Computed values

compound & case & functional & remark & Bader charge of Ne [e] & largest displacement of an atom of the glass [Å] & strain energy of the glass [eV] \\
\hline
amorphous LaAlO3 & one Ne atom, at one cell's lowest site, centred 2.4 Å from the nearest atom of the undisturbed glass, closest contact Ne to O 2.60 Å, at rest & r2SCAN+rVV10 & a learned potential made the glass & -0.05 & 0.26 & 0.10 \\